Simulation summary

formula  space group  method  remark  result
InB4As2P3  R3m, No. 160  MACE-MPA-0 (machine-learned potential)  doubtful: it relaxed to a cell whose proportions differ from the given one's by over 8%  C44 24.77 GPa; Poisson's ratio (Voigt–Reuss–Hill average) 0.359; longitudinal sound speed in the polycrystalline material 6.014 km/s; transverse sound velocity v_t of the polycrystalline aggregate 2.819 km/s; Debye temperature derived from elastic moduli 385.1 K
ordered InAs0.8Sb0.2  I-4m2, No. 119  PET-OMAD-S+D3(BJ) (machine-learned potential)  -  C44 32.58 GPa; Poisson's ratio (Voigt–Reuss–Hill average) 0.315; empirically estimated Vickers hardness 3.621 GPa; longitudinal sound speed in the polycrystalline material 3.913 km/s; transverse sound velocity v_t of the polycrystalline aggregate 2.034 km/s; Debye temperature derived from elastic moduli 221.8 K
ordered Sc0.25In0.375Ga0.375N  P3m1, No. 156  PET-MAD-S 1.6 (machine-learned potential)  -  C44 55.48 GPa; Poisson's ratio (Voigt–Reuss–Hill average) 0.320; longitudinal sound speed in the polycrystalline material 6.435 km/s; transverse sound velocity v_t of the polycrystalline aggregate 3.312 km/s; Debye temperature derived from elastic moduli 461.5 K
Ta4Pt3  P6/mmm, No. 191  EAM (force field)  -  C44 33.61 GPa; Poisson's ratio (Voigt–Reuss–Hill average) 0.377; longitudinal sound speed in the polycrystalline material 3.729 km/s; transverse sound velocity v_t of the polycrystalline aggregate 1.656 km/s; Debye temperature derived from elastic moduli 214.7 K
CdAl4P4S  R3m, No. 160  MACE-MPA-0 (machine-learned potential)  -  C44 27.72 GPa; Poisson's ratio (Voigt–Reuss–Hill average) 0.322; longitudinal sound speed in the polycrystalline material 6.738 km/s; transverse sound velocity v_t of the polycrystalline aggregate 3.451 km/s; Debye temperature derived from elastic moduli 413.1 K
PbCdSSe  R3m  PET-MAD-S 1.6 (machine-learned potential)  -  C44 27.22 GPa; Poisson's ratio (Voigt–Reuss–Hill average) 0.331; longitudinal sound speed in the polycrystalline material 3.571 km/s; transverse sound velocity v_t of the polycrystalline aggregate 1.795 km/s; Debye temperature derived from elastic moduli 206.0 K
AgMg2GaO4  I-42m, No. 121  SevenNet-0 (machine-learned potential)  -  C44 48.79 GPa; Poisson's ratio (Voigt–Reuss–Hill average) 0.356; longitudinal sound speed in the polycrystalline material 5.787 km/s; transverse sound velocity v_t of the polycrystalline aggregate 2.737 km/s; Debye temperature derived from elastic moduli 388.4 K
La3Si2N3O4  I-4m2, No. 119  MACE-MPA-0 (machine-learned potential)  -  C44 119.3 GPa; Poisson's ratio (Voigt–Reuss–Hill average) 0.261; longitudinal sound speed in the polycrystalline material 6.821 km/s; transverse sound velocity v_t of the polycrystalline aggregate 3.882 km/s; Debye temperature derived from elastic moduli 560.5 K